| Crystal | Space group | Method | Result |
|---|---|---|---|
| GaAlP2 | P3m1 | PBEsol | density 3.245 g/cm³; mean distance to the nearest neighbour 2.360 Å; lattice constant a 3.847 Å; lattice constant c 6.333 Å; mean distance from the P site to its 4 nearest neighbours 2.362 Å |
| Y3ScC2Se2 | P3m1 | PBEsol | density of states within about 0.2 eV of the Fermi level 0.079 states/eV per atom; shear modulus (Hill average) 72.82 GPa; Young's modulus (Hill average) 178.6 GPa; elastic constant C11 196.1 GPa; elastic constant C12 64.72 GPa; elastic constant C13 59.22 GPa |
| B5P2AsBi2 | C2 | HSE06 | formation energy 0.2 eV/atom |
| YLaInSn | F-43m | PBEsol | lowest optical phonon at the zone centre (negative if imaginary) 104.6 cm⁻¹ |